Calculated properties

| formula | space group | functional | remark | ΔE_f [eV/atom] |
|---|---|---|---|---|
| Pt2Ti2GeSi3 | Pm | optB86b-vdW | doubtful: it includes the strain energy of another functional's geometry | -0.53 |
| Zr₂CN | Pnma, no. 62 | SCAN | doubtful: it includes the strain energy of another functional's geometry | -1.38 |
| ZnNi₂O₄ | Imma, no. 74 | PBE | - | -1.03 |
| In₃Cu₅O₄ | C2/m, no. 12 | PBEsol | doubtful | -0.43 |